Compound & Symmetry & System & Theory & Remark & Result \\
\hline
tetragonal Ru2CoAl3(100) surface & P4/nmm, no. 129 & 8.3 Å film & PBEsol & - & work function 4.81 eV \\
tetragonal ZrAu(110) surface & P4/mmm, no. 123 & 10.7 Å film & r²SCAN & - & work function 3.77 eV \\
monoclinic Ru3CuNiAl5 & Pm, no. 6 & - & r2SCAN+rVV10 & - & density of states within about 0.4 eV of the Fermi level 0.262 states/eV per atom \\
tetragonal CaAl4 & I4/mmm, no. 139 & cadmium dopant on a calcium site, 1 in 9 & PBEsol & - & substitution energy 2.02 eV \\
rhombohedral Ti4NbMo3C4 & R3m, no. 160 & - & HSE06 & - & density of states within about 0.4 eV of the Fermi level 0.587 states/eV per atom \\
ZrTaSnSe6 & Cm & sheet, 2 layers & rVV10 & doubtful & work function 5.52 eV \\
tetragonal Ni3Cu(110) surface & P4/mmm, no. 123 & 8.7 Å film & LDA & - & net moment 0.42 μB per atom \\
orthorhombic VMo2 & Cmcm, no. 63 & - & r2SCAN+SOC & - & energy of formation -0.12 eV per atom \\
Ba2Pd4SnSb3 & P-4m2 & - & HSE06 & - & density of states within about 0.4 eV of the Fermi level 0.429 states/eV per atom \\
Hf2FeIr2CuGa2 & P-4m2 & - & r²SCAN & - & density of states within about 0.4 eV of the Fermi level 0.519 states/eV per atom; spin polarisation near the Fermi level 3.30 %; largest spin moment on one atom 1.613 μB \\
hexagonal ZrRh6Ge4 & P-6m2, no. 187 & neutral rhodium antisite on the germanium site (9-fold site), 33-atom cell, from the pure elements & HSE06 & doubtful: it includes the strain energy of another functional's geometry & defect formation energy 4.72 eV \\
orthorhombic In5Ga2P2As5 & Imm2, no. 44 & neutral arsenic antisite on the indium site (next to 3 As and 1 P), 28-atom cell, from the pure elements & PBEsol & - & defect formation energy 1.61 eV \\
orthorhombic Ca6IrAg5 & Cmmm, no. 65 & - & HSE06 & doubtful: it includes the strain energy of another functional's geometry & energy of formation -0.25 eV per atom \\
orthorhombic ordered CdS0.2Te0.8(100) surface & Imm2, no. 44 & 9.0 Å film & PBEsol & - & surface energy 0.27 J/m² \\
Y5Ru2Ga & Fmmm & Al substituting for Ga, 1 in 4 & PET-MAD-S 1.6 (machine-learned potential) & - & substitution energy 0.47 eV \\
monoclinic IrAsTe(001) surface & P2_1/c, no. 14 & 9.3 Å film & r²SCAN & - & ionization potential 4.83 eV \\